First-principles data

Si2H6 adsorbed on Si-terminated NbSi2(10-12) precovered with 16.3 F per nm² (1.53 nm² cell) was studied in rev-vdW-DF2 (remark: the surface itself rearranges; it may split as it lands; the layer has a lower arrangement that the search missed; may include a further rebuilding of the surface), where its intra-adsorbate Si–H bond length equals 1.49 Å and its adsorbate Si–Si bond length equals 2.35 Å.

Within rev-vdW-DF2, SiHOCH(CH3)2 adsorbed on Si/Ti-terminated Ti5Si3(0001) (remark: the program warned about an electronic state) is found to have an intra-adsorbate Si–H bond length of 1.60 Å.

Within rev-vdW-DF2, SiH4 adsorbed on Si-terminated Mo3Si(110) precovered with 7.4 Br per nm² (1.35 nm² cell) is found to have an intra-adsorbate Si–H bond length of 1.49 Å.